According to PBEsol, the band of the torsion of SiH bonded to Si (mixed with the bend of H bonded to two Si; one mode per cell) at the reacting site after the step SiH2CH3* → SiH* + CH4(g) (at two bonded surface atoms (Si-SiH2CH3 and Si-H)) on otherwise H-covered Si(110) (1.3 nm² cell) (remark: not checked against measurements; the product may have lower forms) has an infrared band strength per cell for out-of-plane polarisation of 0.7 km/mol.
According to r2SCAN, diffusion of the pair of substitutional Si and a vacancy on Ti sites along the Σ5 (310)[001] symmetric tilt grain boundary in rock-salt TiN (remark: not checked against measurements) has an energy change on moving the defect from bulk TiN to the boundary (negative if energetically favourable) of -1.24 eV.
At the G0W0@ωB97X-D3(BJ)//ωB97X-D3(BJ) level, gaseous GeEtCl2 (name: dichloro(ethyl)germanium) (remark: not checked against measurements) shows an ionization energy of occupied level 13, counted from the highest, degenerate levels grouped of 16.1 eV, an ionization energy of occupied level 14, counted from the highest, degenerate levels grouped of 16.9 eV, an ionization energy of occupied level 15, counted from the highest, degenerate levels grouped of 17.4 eV, an ionization energy of occupied level 16, counted from the highest, degenerate levels grouped of 21.1 eV, an ionization energy of occupied level 17, counted from the highest, degenerate levels grouped of 24.6 eV and an ionization energy of occupied level 18, counted from the highest, degenerate levels grouped of 24.7 eV.
According to HSE06 ΔSCF on r2SCAN+rVV10 geometries, an O atom (in C2H3O2; bonded to C, and to 2 La of the surface; accepting an H bond from O) of the adsorbed product of the step OH* + AcOH → OAc* + H2O on hydroxylated h-La₂O₃(0001) with 10.0 OH nm⁻² (areal coverage of 0.83 per square nanometer) (remark: not checked against measurements; one of several forms of this termination; the surface is metastable, as it has a lower form; the product may have lower forms; a little less sure, as it converged slowly) has an O 1s XPS chemical shift referenced to the O atom bonded to C in the free AcOH molecule of -2.59 eV.
At the optB88-vdW//rev-vdW-DF2 level, the reaction Ni(CH2CHCH2)2* → Ni(CH2CHCH2)* + CH2CHCH2* on Ni-terminated δ-Ni2Si(100) (axes b < a < c) precovered with 2.9 CH2CHCH2 per nm² (A = 1.05 nm²) (remark: the same calculation in rev-vdW-DF2 missed its lab check on clean surfaces' barriers; the saddle has no imaginary mode on a rigid slab) shows an intrinsic activation energy of the surface step, from the adsorbed reactant of 0.92 eV, an ETS relative to the gas-phase reactant of 0.00 eV and a transition-state destabilization relative to the clean surface, both energies referenced to the gas (positive = less stable) of 2.58 eV.
At the harmonic transition-state theory on r2SCAN+rVV10//rev-vdW-DF2 level, the reaction (CH3)2NNH2* → N(CH3)2* + NH2* on Ir(111) precovered with 2.5 Me-amd per nm² (1.61 nm² cell, Me-amd: N,N'-dimethylacetamidinate) (remark: the same calculation in rev-vdW-DF2 missed its lab check on clean surfaces' barriers; any barrier to entering the layer is left out; may be too fast, as any rise to the separated fragments isn't counted) shows a log10 of the reactive sticking coefficient at 300 °C, neglecting site blocking by the layer of 0.0.
According to r2SCAN, a Zn atom (with a share of the trapped electrons; neighbours O at 1.90, 1.99 and 2.29 Å; nearest metal Zn at 2.40 Å; 1.69 Å from the defect) at an O vacancy (charge 0; the missing O was bonded to 1 Ga and 3 Zn; nearest metals Zn at 1.7 Å, Zn at 1.8 Å, Zn at 1.9 Å, Ga at 3.0 Å and Zn at 3.2 Å) in amorphous Ga-Zn oxide (Ga:Zn = 1:2) (remark: a learned potential made the glass; includes a lasting rearrangement of the glass) has a Δns in the atomic sphere relative to the same atom without the defect of 0.07.
According to HSE06, a Si dangling bond (backed by two Si and one O) near the interface of HfSiO4 on Si(001) (0.7 Å into the Si from interface 1, the upper (001) face of Si against HfSiO4, total charge +1, reaction: Si-H + H in a bond of the channel → bare Si + H2) (remark: one path at one site in one model; the reactants have a lower arrangement; this method missed its lab check) has an activation energy of the forward reaction of 0.96 eV and an energy difference between final and initial states, E_f − Ei of 0.27 eV.
According to r2SCAN molecular dynamics, the recoil ejection of NH from the surface of GaN(10-10), with one OH on each top Ga and one H on each top N (kick along the outward normal to the group NH as a whole, which has 3 N-Ga bonds to the surface and whose N lies 2.22 Å below the highest atom, 0.99 nm² cell at 0 K, one trajectory after a recoil of 8.318 eV) has an upward displacement of the NH after 5.36 fs of 0.54 Å, an upward displacement of the NH after 11.88 fs of 1.06 Å, an upward displacement of the NH after 20.65 fs of 1.51 Å, an upward displacement of the NH after 36.99 fs of 2.02 Å, an upward displacement of the NH after 55.36 fs of 2.51 Å and an upward displacement of the NH after 80.17 fs of 3.01 Å.
According to r2SCAN, an O atom (of a hydroxyl; neighbours Ga at 1.86 Å (which has 3 O), Zn at 2.05 Å (4 O); H at 1.005 Å; 1.01 Å from the defect) at an O vacancy holding two H (charge +2; as one H on metal and a hydroxyl; the missing O was bonded to 2 Ga and 2 Zn; nearest metals Ga at 1.7 Å, Ga at 2.3 Å, Zn at 2.4 Å, Zn at 2.5 Å and Ga at 3.5 Å) in non-crystalline Ga-Zn oxide of metal composition Ga:Zn = 2:1 (remark: such values missed their lab check; a learned potential made the glass) has a nuclear quadrupole coupling constant C_Q of ¹⁷O of 4.52 MHz and a quadrupole asymmetry parameter η of 0.71.
At the PBEsol ΔSCF on r2SCAN+rVV10 geometries level, a Cl atom (bonded to Ta of the surface; one of 2 alike) of reacted SOCl2 (split into OS (on Ta) and 2 × Cl (on Ta)) on structurally distorted (100)-oriented cubic TaN with a bare surface (areal coverage of 0.65 per square nanometer) (remark: its lab check passed, but had no case like this; the thin slab distorts; the surface is metastable, as it has a lower form; the slab is probably too thin, so it may be 0.4 eV off; other products may be lower) shows a BE(Cl 2p3/2) relative to the Fermi edge with single-line experimental calibration of 198.28 eV.
According to r2SCAN, Ge migration by the vacancy mechanism in Nb2N (P-31m) (on Nb's site, paired with a vacancy of Nb) has a Bader atomic charge of germanium in the transition-state configuration of -0.41 e, a Ge magnetic moment at the saddle point of 0 μ_B, a relaxation volume at the saddle point of 0.4 Å³, a d_min(Ge-N) at the TS of 2.12 Å and a d_min(Ge-Nb) at the TS of 2.56 Å.
According to r2SCAN-D4//ωB97X-D3(BJ), the gas-phase dissociative electron attachment e⁻ + MoCl4(NCMe) → MoCl3(NCMe)⁻ (rearranged) + Cl (NCMe: acetonitrile) (remark: not checked against measurements) has a thermochemical threshold at 0 K of 1.03 eV.
According to r2SCAN+rVV10, Be-substituted polar orthorhombic ZrO₂ with Be on 3.12% of cation sites and 1.56% of the O sites vacant to compensate it (in-plane lattice fixed to the polar phase's (001) plane at +2% biaxial strain, most stable orientation of this phase, one Zr₃₁BeO₆₃ special quasirandom structure) (remark: not checked against measurements) has a shortest lattice parameter of the pseudocubic cell of 5.008 Å, an intermediate pseudocubic lattice parameter of 5.179 Å and a longest cell edge in the pseudocubic setting of 5.375 Å.
At the HSE06 on r2SCAN+rVV10 geometries level, polar orthorhombic (Pca21) ZrO2 with Ba on 6.25% of the cation sites and compensating vacancies on 3.12% of the O sites (clamped to the polar phase's (001) plane at 0% biaxial strain, in its own lowest orientation, one quasi-random Zr30Ba2O62 cell) (remark: not checked against measurements) shows a ΔE relative to the polar Pca2_1 film of 0.0 meV per formula unit.
At the HSE06 level, W on Si's site near the interface of SiO2 on Si3N4 (1.2 Å into the amorphous SiO2 from interface 2, at a site bonded to 1 N + 3 O) (remark: one site in one model; includes a wider rearrangement of the stack; not converged with the cell's size; this method missed its lab check) shows an effective correlation energy U_eff at charge state -1 of -0.08 eV.
According to r2SCAN+rVV10, substitutional Cu on the Hf site in CdI2-type hafnium disulfide (remark: the spin is unsure; a lower state may be missing) has an unpaired electron number in the q = -2 state of 1, an unpaired electron number in the q = -3 state of 0.0 and a μ_Cu in the PAW sphere at defect charge state q = -2 of 0.40 μ_B.
At the r2SCAN+rVV10 level, the band of the scissor of NH2 bonded to two Hf (one mode per cell) at the reacting site before the step N-H* + SiMe3(NMe2) → N-SiMe3* + HNMe2 on monoclinic HfO₂(001) surface after amination, with 3.8 bridging NH₂ per nm² and 3.8 bridging OH per nm² (simulation cell of 1.1 nm²) (remark: such values missed their lab check in r2SCAN+rVV10) shows a ν̃_harm of 1558 cm-1 and a harmonic frequency with H replaced by D of 1147 cm-1.
At the ωB97M-V/SMD//B3LYP-D4 with no outer waters level, the aqueous conversion of [Rh(C3H2O4)(H2O)4]⁺ (octahedral, singlet, ligand bound by 2 carboxyl O) to [Rh(C3H3O4)(OH)(H2O)4]⁺ (octahedral, singlet, ligand bound by 1 carboxyl O, protonated at carboxyl O) (balanced by liquid water; ligand, in any protonation state: malonate) (remark: not checked against measurements) shows a ΔG°(25 °C) of 23.2 kJ/mol.
According to HSE06, interstitial F near the interface of amorphous HfO2 on amorphous InGaZn4O7 (1.9 Å into the amorphous HfO2 from interface 1, bonded to 3 Hf at charge +1, bonded to 4 Hf at charge -1, Fermi level at the VBM of amorphous InGaZn4O7, against F2 molecules) (remark: one site in one model; includes a wider rearrangement of the stack; the defect moves or rebonds away from this site; not checked against measurements) has a defect formation energy in charge state +1 of -2.96 eV.
At the r2SCAN on r2SCAN+rVV10 geometries level, the reaction Sn-O + NH3 → Sn-NH2 + H-O of one molecule with one Sn-O bond in amorphous SnO₂ network (one scissile bond of 2.01 Å selected for a low-lying transition state, with 6 O around the target Sn and 3 Sn around the leaving O, whose other bonds are at 132° and 138° to it) (remark: barely checked against measurements; a learned potential made the glass; other bonds change too; probably about 0.2 eV too low, to judge by coupled cluster on molecules; the search is unsure in glasses with a metal; includes the molecule's move from another atom, where it may react more easily; the attacked bond doesn't fully break) shows an ETS − E(lowest state of the molecule beside the bond) of 0.47 eV.
According to rev-vdW-DF2, the decomposition of NiCl₂* to NiCl* + Cl* over silicon-terminated NiSi₂(111) with preadsorbed iodine (6.1 atoms/nm²) (A = 1.15 nm²) (remark: further bonds break past the saddle) has a dTS(Ni-Cl), breaking bond of 3.56 Å, a ν_imag of the transition state (magnitude, slab frozen) of 29 cm-1, a transition-state net Bader charge of the adsorbate of -1.33 e and a zero-point energy correction to the forward activation energy of 0.00 eV.
At the r2SCAN+rVV10 level, the band of the Mo-O stretch of O bonded to Mo and W (mixed with the W-O stretch of O bonded to Mo and W; one mode per cell) at the reacting site before the step MoO2Cl* → MoO2* + Cl* (earlier: MoO2Cl2 dissociates at its bond to Cl) on bare W(110) surface (simulation cell of 1.1 nm²) (remark: not checked against measurements; other bonds also changed, which the equation doesn't show) shows an infrared band strength per cell for out-of-plane polarisation of 3.9 km/mol.
At the r2SCAN+rVV10 level, the reaction Ga(dmae)2* + Hdmae(g) → Ga(dmae)3* + H* (on O) (dmae = 2-dimethylaminoethoxide) at a top Ga atom (originally bonded to 3 O) on bare (010) face of beta-phase Ga₂O₃ (cell area 1.37 nm²) (remark: not checked against measurements; a state may be metastable; crowded by its periodic images; the surface is metastable, as it has a lower form) shows a reaction energy of ligand uptake of -1.48 eV.
According to rev-vdW-DF2, N₂O on O-precovered Mo(110) (10.7 O/nm²) (A = 1.12 nm²) (remark: the layer rearranges into a higher form than its reference, and a lower one may exist; an adsorbed state may be short-lived; it may split as it lands; the layer has a lower arrangement that the search missed) has a shortest adsorbate-to-substrate N–Mo bond distance of 2.02 Å, a shortest adsorbate-to-substrate O–Mo bond distance of 2.02 Å, an internal N-N bond length of the adsorbate of 1.33 Å and a length of the N–O bond in the adsorbed state of 1.41 Å.
According to PBEsol + non-self-consistent spin-orbit coupling on rescaled r2SCAN geometries, a free-standing 0.66 nm thick (112) film of NbP (I41md) (6 atomic layers, unlike faces with the top one Nb-terminated, with 3.4 N atoms/nm² adsorbed in an ordered layer on the top face, 300 K, current along [11-1]) (remark: not checked against measurements; functionals differ widely on its moments; very sensitive to the Fermi level) has a ballistic conductance per unit width at E − EF = -0.2 eV of 1.83 G₀/nm, a ballistic conductance per unit width at E − EF = -0.1 eV of 2.01 G₀/nm, a ballistic conductance per unit width at E − EF = +0.1 eV of 2.30 G₀/nm and a ballistic conductance per unit width at E − EF = +0.2 eV of 3.14 G₀/nm.
At the r2SCAN+rVV10 level, a 3-atom Au nanocluster on a single-layer 1T-SnS₂ nanosheet (energetically best mounded or standing shape) shows a min. d(Au–Au), intracluster of 2.56 Å, a minimum distance to surface S atoms of 2.32 Å, a net Bader charge of the cluster of 0.28 e, a cluster net spin magnetic moment from Hirshfeld analysis of 0.0 μ_B and a binding energy of the cluster to the surface, relative to the free cluster in the same frozen geometry (positive if bound) of 3.13 eV.
At the r2SCAN level, N on O's site near the interface of amorphous Al2O3 on amorphous InGaZnO4 (2.7 Å into the amorphous InGaZnO4 from interface 2, at a site bonded to 1 Ga + 2 In + 1 Zn) (remark: one site in one model; one charge is only metastable; the glass itself may hold the carrier; the defect moves or rebonds away from this site; a nearby site is lower; a lower state of another sort isn't counted; includes a wider rearrangement of the stack; not converged with the cell's size; an unsure charge correction; the same calculation in HSE06 missed its lab check) shows a +4/+3 trap level above the valence band edge of amorphous InGaZnO₄ of 1.76 eV.
According to LDA, a bilayer of MoSiGeN4 (N-Si-N-Mo-N-Ge-N from the bottom) on MoSiGeN4 (N-Ge-N-Mo-N-Si-N from the bottom) in AbBcBbA AbBcBbA stacking (bottom-up stacking notation, uppercase anions) (remark: not checked against measurements) has an energy difference from the AbBcBbA BcCaCcB stacking of 47.29 meV per unit cell and a distance from the top atomic plane of the lower layer to the bottom atomic plane of the upper layer of 3.656 Å.
According to LC-ωPBE-D3(BJ)/SMD//B3LYP-D4, the aqueous cleavage of the Si-O bond of Si(OSiH3)(OH)2-OH (a cluster model of SiO2) by H2PO4⁻ (3 further explicit waters, etchant at 1 mol/L, associative path) (remark: this method missed its lab check) has a ΔG‡(25 °C, largest rise from reactants or any earlier minimum) of 48.7 kJ/mol and a decadic logarithm of the Eyring–Polanyi rate per bond in s⁻¹ at 25 °C with etchant at 1 mol dm⁻³ of 4.3.
According to r2SCAN+rVV10, an antiparallel bilayer of CdI2-type ZnBr2 on SnS2 in AbC BaC stacking (sites lettered from the bottom, anions in capitals, strained to a common lattice) (remark: not checked against measurements) has a top of the valence band at 0.32 of the distance from Γ to M referred to the vacuum level above of -7.082 eV, a projected weight of the highest-energy valence band state on layer 1 from the bottom of 96 %, a projected weight of the highest-energy valence band state on layer 2 from the bottom of 4 %, a conduction band edge at M with respect to the vacuum level above the slab of -5.132 eV, a fraction of the CBM state localized on layer 1 from the bottom of 99 % and a fraction of the CBM state localized on layer 2 from the bottom of 1 %.
At the r2SCAN+rVV10 level, the reaction Ge-Se + H2O → Ge-OH + H-Se of one molecule with one Ge-Se bond in amorphous GeSe₂ network (transition structure for scission of a representative 2.39 Å bond in a 78° Ge–Se–Ge bridge, target Ge bound to 4 Se, departing Se to 2 Ge) (remark: a learned potential made the glass; the highest of 2 saddles) shows a Bader charge on Ge at the site of attack of 1.16 e, a partial charge (Bader) on the leaving Se of -0.65 e, an AIM charge on the oxygen atom from the reactant molecule of -1.28 e and an AIM charge on the hydrogen atom being transferred of 0.59 e.